HSE06 on r²SCAN geometries predicts that a Zn atom (bonded to 4 O at 1.91 to 2.22 Å) in low-density amorphous InGaZnO$_4$ (5.24 g/cm³) (non-defective cell, melt-quench realization 3) (remark: such values missed their lab check; a learned potential made the glass; the sign means little, as η is near 1) has a ⁶⁷Zn quadrupolar coupling constant C_Q of 32.3 MHz.